Computed values

## lead tin sulfide PbSnS₂ (P2₁/m)
r²SCAN+rVV10 results
remark: without LO-TO splitting
highest-frequency Γ mode without LO–TO splitting: 279 1/cm

## titanium molybdenum sulfide Ti₂Mo₃S₁₀ (P3m1)
r²SCAN, for the best-conducting or the mean polarisation results
threshold energy for interband transitions to give ε″ = 1 (most conductive or averaged polarisation): 0.79 eV

## Li-Mg-In compound LiMg₄In (Amm2)
r2SCAN results
300 K resistivity of 8-nm-wide square nanowires calculated with the r²SCAN functional: 16.7 μΩ-cm

## HfNi4As2 (P42/mnm)
r²SCAN+rVV10 results
E_form: -0.5 eV atom⁻¹

## YRhGa2 (Cmcm)
r²SCAN+rVV10 results
density: 7.70 g/cm3
energy relative to competing phases: 20 meV per atom
cohesive energy per atom: 4.91 eV atom⁻¹
DOS(EF): 0.64 per eV per atom

## lead vanadium oxide PbV₂O₆ (P3̄1m)
r²SCAN, averaged at 300 K results
⟨mh*⟩: 0.63 m_0

## HoZnCH (P4/nmm)
r2SCAN results
atomic volume: 12 Å³ per atom

## NbS₂Br₂ (C2/m)
r²SCAN+D4 results
calculated Eg (direct): 1.66 eV

## zirconium platinum silicide ZrPtSi (F4̄3m)
PBEsol results
constant-volume pressure rise per kelvin at room temperature from DFT-PBEsol: 3.21 MPa/K
absolute value of the temperature derivative of pressure at constant volume and 300 K, calculated with PBEsol: 3.21 MPa/K

## Mg-Cu-Al compound MgCu₂Al (P3m1)
r2SCAN results
solar absorptance of a flat surface: 30 %
plasmonic FOM (−Re ε/Im ε) at 250 nm: 0.91
spectral reflectance at 250 nm: 57 %
visible light transmittance of a film 10 nm thick: 15 %
difference in %R between polarizations (λ = 250 nm): 6 points
ratio of the two largest principal plasma energies (smaller/larger): 0.74

## K-Li-Bi compound K₂LiBi (P6₃/mmc), temperature: 600
PET-OMat, anharmonic (SCPH), on a structure that the potential relaxed and DFT didn't results
lowest static phonon frequency in the supercell at 600 K (SCPH, machine-learned potential): 19 1/cm
static-limit frequency of the lowest-lying mode that doubles the unit cell, from SCPH at 600 K with a machine-learned force field: 19 1/cm
static frequency of the lowest-lying zone-centre optic mode at 600 K by SCPH with a machine-learning interatomic potential: 29 1/cm
SCPH anharmonicity parameter σ at T = 600 K with quantum nuclear motion, using a machine-learning interatomic potential: 0.47
volume at 600 K from SCPH with a machine-learned potential: 39.95 Å³ per atom
vibrational contribution to the free energy at 600 K by SCPH with a machine-learned force field (MLFF): -230.3 meV per atom

## cesium silver chloride Cs₅AgCl₄ (R3̄m)
r²SCAN, of the electrons alone, at long wavelengths results
n: 1.675
birefringence Δn: 0.093